Calculated properties

amorphous Si3N4 surface with 4.3 NH2 nm⁻² and 4.3 NH nm⁻², HfCl4 adsorbed on a full inhibitor layer of pinacolborane (bound by HBpin + H* → BC6H12O2* + H2; 1.7 per nm²), slab cell with a surface area of 1.16 nm² by transition-state theory on ωB97M-V//r2SCAN+rVV10 (remark: not checked against measurements; one patch of a glass that a learned potential made; the slab has a lower form; with estimated vibrations) → Arrhenius activation energy of molecular desorption at 250 °C 1.96 eV, log10 of the rate coefficient for molecular desorption in s⁻¹ at 150 °C -5.0, log10 of the rate coefficient for molecular desorption in s⁻¹ at 250 °C -0.5, log10 of the rate coefficient for molecular desorption in s⁻¹ at 350 °C 2.5
amorphous HfO2 with 6.7 OH per 100 Å² of surface, tetrakis(dimethylamido)hafnium adsorbed on a full inhibitor layer of 1-hexyne (bound by BuCCH + OH* → C6H9* + H2O; 5.0 per nm²), slab cell with a surface area of 1.19 nm² by transition-state theory on ωB97M-V//r2SCAN+rVV10 (remark: not checked against measurements; one patch of a glass that a learned potential made; with estimated vibrations) → Arrhenius activation energy of molecular desorption at 250 °C 0.77 eV, log10 of the rate coefficient for molecular desorption in s⁻¹ at 150 °C 10.0, log10 of the rate coefficient for molecular desorption in s⁻¹ at 250 °C 11.7, log10 of the rate coefficient for molecular desorption in s⁻¹ at 350 °C 12.9
bare Cu(111), tricarbonyl(trimethylenemethane)ruthenium adsorbed on a full inhibitor layer of imidazole (bound by imidazole → C3H3N2* + ½ H2; 6.1 per nm²), less one molecule per cell,, 1.48 nm² cell by transition-state theory on r2SCAN+rVV10 (remark: not checked against measurements; with estimated vibrations) → Arrhenius activation energy of molecular desorption at 250 °C 0.48 eV, log10(ν_des / s⁻¹) for desorption of the intact molecule at 250 °C 17.6, log10 of the rate coefficient for molecular desorption in s⁻¹ at 150 °C 11.8, log10 of the rate coefficient for molecular desorption in s⁻¹ at 250 °C 12.9
bare (0001) face of ruthenium, bis(acetylacetonato)dicarbonylruthenium adsorbed on a full inhibitor layer of acetic acid (bound by AcOH → C2H3O2* + ½ H2; 7.6 per nm²), less one molecule per cell,, slab cell with a surface area of 1.57 nm² by transition-state theory on optB88-vdW//r2SCAN+rVV10 (remark: not checked against measurements; with estimated vibrations) → Arrhenius activation energy of molecular desorption at 250 °C 0.98 eV, log10 of the rate coefficient for molecular desorption in s⁻¹ at 150 °C 7.0, log10 of the rate coefficient for molecular desorption in s⁻¹ at 250 °C 9.2, log10 of the rate coefficient for molecular desorption in s⁻¹ at 350 °C 10.7
bare (110) face of tungsten, bis(acetylacetonato)dioxomolybdenum adsorbed on a full inhibitor layer of aniline (bound by aniline → C6H6N* + ½ H2; 2.7 per nm²), less one molecule per cell,, slab cell with a surface area of 1.48 nm² by transition-state theory on optB88-vdW//r2SCAN+rVV10 (remark: not checked against measurements; with estimated vibrations) → Arrhenius activation energy of molecular desorption at 250 °C 4.69 eV, log10 of the rate coefficient for molecular desorption in s⁻¹ at 150 °C -33.0, log10 of the rate coefficient for molecular desorption in s⁻¹ at 250 °C -22.3, log10 of the rate coefficient for molecular desorption in s⁻¹ at 350 °C -15.0
bare (0001) face of cobalt, dicarbonyl(cyclopentadienyl)cobalt adsorbed on a full inhibitor layer of acetylacetone (enol) (bound by Hacac → C5H7O2* + ½ H2; 2.7 per nm²), slab cell with a surface area of 1.47 nm² by transition-state theory on optB88-vdW//r2SCAN+rVV10 (remark: not checked against measurements; with estimated vibrations) → Arrhenius activation energy of molecular desorption at 250 °C 0.54 eV, log10 of the rate coefficient for molecular desorption in s⁻¹ at 150 °C 10.7, log10 of the rate coefficient for molecular desorption in s⁻¹ at 250 °C 11.9, log10 of the rate coefficient for molecular desorption in s⁻¹ at 350 °C 12.8
Mo(110), with half a layer of O in threefold hollows (2×1), MoO2Cl2 adsorbed on a full inhibitor layer of butanethiol (bound by BuSH → C4H9S* + ½ H2; 5.0 per nm²), 1.82 nm² cell by transition-state theory on r2SCAN+rVV10 (remark: not checked against measurements; with estimated vibrations) → Arrhenius activation energy of molecular desorption at 400 °C 0.58 eV, log10(ν_des / s⁻¹) for desorption of the intact molecule at 400 °C 16.4, log10 of the rate coefficient for molecular desorption in s⁻¹ at 250 °C 10.8, log10 of the rate coefficient for molecular desorption in s⁻¹ at 400 °C 12.1, log10 of the rate coefficient for molecular desorption in s⁻¹ at 550 °C 12.8
amorphous Al2O3 with 7.2 × 10¹⁴ F atoms/cm², tetrakis(ethylmethylamido)hafnium adsorbed, slab cell with a surface area of 2.22 nm² by transition-state theory on HSE06-D3(BJ)//r2SCAN+rVV10 (remark: not checked against measurements; includes a rearrangement of the surface; one patch of a glass that a learned potential made; the slab has a lower form) → Arrhenius activation energy of molecular desorption at 250 °C 2.79 eV, log10 of the rate coefficient for molecular desorption in s⁻¹ at 150 °C -8.9, log10 of the rate coefficient for molecular desorption in s⁻¹ at 250 °C -2.5, log10 of the rate coefficient for molecular desorption in s⁻¹ at 350 °C 1.7, log10 of the rate coefficient for molecular desorption in s⁻¹ at 450 °C 4.8
amorphous SiO2 with 4.1 OH per 100 Å² of surface, dicarbonyl(cyclopentadienyl)cobalt adsorbed on a full inhibitor layer of bis(dimethylamino)dimethylsilane (bound by SiMe2(NMe2)2 + H* → SiC4H12N* + C2H7N; 2.1 per nm²), slab cell with a surface area of 1.45 nm² by transition-state theory on r2SCAN+rVV10 (remark: not checked against measurements; one patch of a glass that a learned potential made; the slab has a lower form; with estimated vibrations) → Arrhenius activation energy of molecular desorption at 250 °C 0.54 eV, log10(ν_des / s⁻¹) for desorption of the intact molecule at 250 °C 17.2, log10 of the rate coefficient for molecular desorption in s⁻¹ at 150 °C 10.7, log10 of the rate coefficient for molecular desorption in s⁻¹ at 250 °C 11.9, log10 of the rate coefficient for molecular desorption in s⁻¹ at 350 °C 12.8
clean TiN(100), MoCl5 adsorbed on a full inhibitor layer of ethanethiol (bound by EtSH → C2H5S* + ½ H2; 5.0 per nm²), less one molecule per cell,, slab cell with a surface area of 1.78 nm² by transition-state theory on r2SCAN+rVV10 (remark: not checked against measurements; with estimated vibrations) → Arrhenius activation energy of molecular desorption at 400 °C 3.63 eV, log10(ν_des / s⁻¹) for desorption of the intact molecule at 400 °C 19.3, log10 of the rate coefficient for molecular desorption in s⁻¹ at 250 °C -15.7, log10 of the rate coefficient for molecular desorption in s⁻¹ at 400 °C -7.9, log10 of the rate coefficient for molecular desorption in s⁻¹ at 550 °C -2.9
Si0.5Ge0.5(100) with OH on each dimer's Si and H on its Ge, on alternate sides of the row, MoCl5 adsorbed, slab cell with a surface area of 1.22 nm² by transition-state theory on rev-vdW-DF2//r2SCAN+rVV10 (remark: not checked against measurements; one random arrangement of the alloy) → Arrhenius activation energy of molecular desorption at 250 °C 1.36 eV, log10 of the rate coefficient for molecular desorption in s⁻¹ at 150 °C 1.2, log10 of the rate coefficient for molecular desorption in s⁻¹ at 250 °C 4.3, log10 of the rate coefficient for molecular desorption in s⁻¹ at 350 °C 6.4, log10 of the rate coefficient for molecular desorption in s⁻¹ at 450 °C 7.8
bare (111) face of iridium, bis(ethylcyclopentadienyl)ruthenium adsorbed on a full inhibitor layer of aniline (bound by aniline → aniline*; 1.3 per nm²), less one molecule per cell,, slab cell with a surface area of 1.59 nm² by transition-state theory on rev-vdW-DF2//r2SCAN+rVV10 (remark: not checked against measurements; with estimated vibrations) → Arrhenius activation energy of molecular desorption at 250 °C 0.97 eV, log10 of the rate coefficient for molecular desorption in s⁻¹ at 150 °C 6.7, log10 of the rate coefficient for molecular desorption in s⁻¹ at 250 °C 8.9, log10 of the rate coefficient for molecular desorption in s⁻¹ at 350 °C 10.4
amorphous MoO3 with 4.1 × 10¹⁴ OH/cm² (model of Mo native oxide), HfCl4 adsorbed on a full inhibitor layer of ethanol (bound by EtOH + OH* → C2H5O* + H2O; 3.4 per nm²), less one molecule per cell,, slab cell with a surface area of 1.46 nm² by transition-state theory on HSE06-D3(BJ)//r2SCAN+rVV10 (remark: not checked against measurements; one patch of a glass that a learned potential made; with estimated vibrations) → Arrhenius activation energy of molecular desorption at 250 °C 1.40 eV, log10 of the rate coefficient for molecular desorption in s⁻¹ at 150 °C 1.1, log10 of the rate coefficient for molecular desorption in s⁻¹ at 250 °C 4.3, log10 of the rate coefficient for molecular desorption in s⁻¹ at 350 °C 6.5
(2×1)-reconstructed Si(100) with each dimer capped by one OH and one H (OH groups all on the same side of the row), MoCl5 adsorbed on a full inhibitor layer of (dimethylamino)trimethylsilane (bound by SiMe3(NMe2) + H* → SiC3H9* + C2H7N; 3.4 per nm²), slab cell with a surface area of 1.18 nm² by transition-state theory on r2SCAN+rVV10 (remark: not checked against measurements; with estimated vibrations) → Arrhenius activation energy of molecular desorption at 400 °C 0.52 eV, log10(ν_des / s⁻¹) for desorption of the intact molecule at 400 °C 16.5, log10 of the rate coefficient for molecular desorption in s⁻¹ at 250 °C 11.5, log10 of the rate coefficient for molecular desorption in s⁻¹ at 400 °C 12.7
wurtzite CoO(0001) with 5.7 bridging OH per nm² (a model of native cobalt oxide), bis(ethylcyclopentadienyl)ruthenium adsorbed on a full inhibitor layer of 3-hexyne (bound by hexyne + H* → C6H11*; 2.8 per nm²), less one molecule per cell,, slab cell with a surface area of 1.40 nm² by transition-state theory on r2SCAN+rVV10 (remark: not checked against measurements; with estimated vibrations) → Arrhenius activation energy of molecular desorption at 250 °C 0.82 eV, log10(ν_des / s⁻¹) for desorption of the intact molecule at 250 °C 18.2, log10 of the rate coefficient for molecular desorption in s⁻¹ at 150 °C 8.5, log10 of the rate coefficient for molecular desorption in s⁻¹ at 250 °C 10.4, log10 of the rate coefficient for molecular desorption in s⁻¹ at 350 °C 11.6
bare (001) face of TiSi2 in the C54 structure (Strukturbericht notation), dimethylbis(methylcyclopentadienyl)hafnium adsorbed, slab cell with a surface area of 1.57 nm² by transition-state theory on r2SCAN+rVV10 (remark: not checked against measurements; includes a rearrangement of the surface; the slab has a lower form) → Arrhenius activation energy of molecular desorption at 250 °C 1.66 eV, log10(ν_des / s⁻¹) for desorption of the intact molecule at 250 °C 18.3, log10 of the rate coefficient for molecular desorption in s⁻¹ at 150 °C -1.6, log10 of the rate coefficient for molecular desorption in s⁻¹ at 250 °C 2.2, log10 of the rate coefficient for molecular desorption in s⁻¹ at 350 °C 4.8, log10 of the rate coefficient for molecular desorption in s⁻¹ at 450 °C 6.6